| Compound | Space group | Case | Functional | Remark | Magnetic moment per atom [μB/atom] | experiment |
|---|---|---|---|---|---|---|
| olivine LiMnO4P | - | +2.4% biaxial (001) strain at constant perpendicular cell length | DFT-PBE | - | 0.7 | - |
| rhombohedral C2CdMnO6 | R-3, No. 148 | - | HSE03 | - | 0.5 | - |
| L12 Ni3Pt | - | at 8 GPa | DFT-PBEsol | - | 0.6 | Ni3Pt (Cu3Au type, Pm-3m) at ambient pressure: saturation moment per atom 0.415 μB (0 K, ordered state) |
| orthorhombic Ca2Ge3Mn2Si | Immm, No. 71 | - | DFT-PBE | - | 0.7 | - |
| Ni2In-type Mn2Sn | P63/mmc, No. 194 | - | DFT-PBE | - | 2.0 | saturation moment per atom 0.9 μB |
| grattarolaite (Fe3O7P) | R3m, No. 160 | - | HSEsol | not the ground state | 1.4 | - |
| cubic Co7Ge6Ta4 | Im-3m, No. 229 | - | DFT-PBEsol | - | 0.3 | - |
| rhombohedral Fe3Pt | R-3m, No. 166 | - | DFT (LDA) | - | 2.1 | Fe3Pt (Cu3Au type, Pm-3m): saturation moment per atom 2.24 μB (0 K, ordered state) |
| monoclinic CoO2Zn | Cm, No. 8 | (001) plane strained biaxially by -2% | DFT-PBEsol | - | 0.8 | - |
| LiMnNiF6 | C2/c | - | PBE+U | - | 0.7 | - |
| cubic Cr4MgNiO8 | F-43m, No. 216 | - | DFT-HSE06 | - | 1.0 | - |
| tetragonal Co5NiTi4 | P4/mmm, No. 123 | (110) plane strained biaxially by +1% | DFT-r2SCAN | - | 0.6 | - |
| tetragonal LaNa2NdO4 | I-4m2, No. 119 | under uniaxial strain of +2% in the [110] direction | DFT-PBEsol | - | 0.4 | - |
| cubic MnZn3 | Pm-3m, No. 221 | - | DFT-r2SCAN | not the ground state | 0.8 | - |
| TaMnRuAl | F-43m | -1.5% biaxial strain in the (001) plane | vdW-DF-cx | - | 0.2 | - |
| MnGeN2 | P3m1 | -1% biaxial strain in the (0001) plane | DFT-PBEsol | not the ground state | 0.6 | - |